[r²SCAN+rVV10] ZnCo2ScGe2 in P-3m1, #164, Al_Co, substitution level 1/12: substitution energy E_sub = 0.9 eV
[rev-vdW-DF2] Sn2Zr6O in P4/mnc, #128, Hf_Zr (13-fold site), substitution level 1/24 (remark: doubtful: it includes the strain energy of another functional's geometry): substitution energy E_sub = 0.3 eV
[PBEsol] IrTbSi3 in I4mm, #107, Al_Si (5-fold site), substitution level 1/15: substitution energy E_sub = 0.5 eV
[MS-PBEl] D019 Ir3W in P63/mmc, #194, Lu_W, substitution level 1/6 (remark: doubtful: it includes the strain energy of another functional's geometry): substitution energy E_sub = -0.8 eV
[PBEsol] ZrIn6 in Fm-3m, Mg substituting for In, 1 in 24: substitution energy E_sub = -0.4 eV
[r²SCAN+SOC] Sn3Co2Y3 in P-1, #2, Bi_Sn (3-fold site), substitution level 1/12 (remark: doubtful: it includes the strain energy of another functional's geometry): substitution energy E_sub = 0.7 eV
[HSE06] SnHgAg2Te4 in I-42m, #121, In_Hg, substitution level 1/4 (remark: doubtful: it includes the strain energy of another functional's geometry): substitution energy E_sub = 0.0 eV
[MACE-MPA-0 (machine-learned potential)] AlCuCo in F-43m, #216, Li_Cu, substitution level 1/16: substitution energy E_sub = 0.7 eV
[r²SCAN+D3(BJ)] GaAl3PAs3 in P3m1, Ge substituting for P, 1 in 4: substitution energy E_sub = 2.4 eV
[MS0] beta1-trinickel silicide, Au_Si, substitution level 1/8: substitution energy E_sub = 2.8 eV
[HSE06] chalcopyrite magnesium silicon arsenide, Bi_Mg, substitution level 1/16 (remark: doubtful: it includes the strain energy of another functional's geometry): substitution energy E_sub = 3.2 eV
[r²SCAN] Al3FeY3Si2 in P-62m, #189, Ga_Si, substitution level 1/6: substitution energy E_sub = 0.4 eV